crystal & space group & functional & result \\
\hline
Cs$_{2}$RbKI$_{4}$ & Cmmm & r2SCAN meta-GGA & mean distance from Cs to its 6 nearest neighbours 3.780 Å \\
CsK$_{2}$TlF$_{4}$ & Cm & r2SCAN meta-GGA & mean distance from Cs to its 6 nearest neighbours 2.844 Å; mean distance from K to its 6 nearest neighbours 2.825 Å \\